DFT results

At the r2SCAN level, RbMgCO3F [P-62m] shows a ratio of bulk to shear moduli (K/G) of 2.26, a vl of 5.75 km/s, a transverse speed of sound of 3.04 km/s, a Debye sound velocity vD of 3.39 km/s, a Debye temperature of 428 K and a glass limit of κ_lat of 1.2 W m⁻¹ K⁻¹.